[PBEsol on r²SCAN+rVV10 geometries] a free-standing (010) film of 6 cation layers cut from polar orthorhombic (Pca21) HfO2, polar axis c, bare (remark: not checked against measurements): surface formation energy (mean of both faces) = 1.92 J/m2, total energy relative to the bulk m-phase (P21/c) = 584.5 meV per cation, relative energy of the parent bulk polymorph, referenced to bulk monoclinic P21/c = 60.0 meV per cation, absolute electrostatic potential energy difference between the vacuum regions on either side of the slab = 0.00 eV